Calculated properties

With DFT-PBEsol, we obtain for Mo at the Σ9 (114)[1-10] symmetric tilt grain boundary in fcc Ir (0.8 solute atoms per nm²) (remark: the same calculation in r2SCAN missed its lab check; a lower structure may exist) a solute segregation energy from its most stable site in bulk Ir to the most favourable segregation site (negative for exothermic segregation) of -0.41 eV.

Calculations on diffusion of Zn along the coincidence interface between Ir(111) and Ti-terminated TiN(111) (matched at 16:13 surface cells, rotated by 13.9°, TiN strained by 0.8% and 0.8%) with DFT-PBEsol (remark: the same calculation in r2SCAN missed its lab check; an idealized interface; metastable, as the host can rebuild around the defect) yield a segregation energy from the Ir lattice interior, most stable bulk site as reference (negative = stable segregation) of -0.18 eV.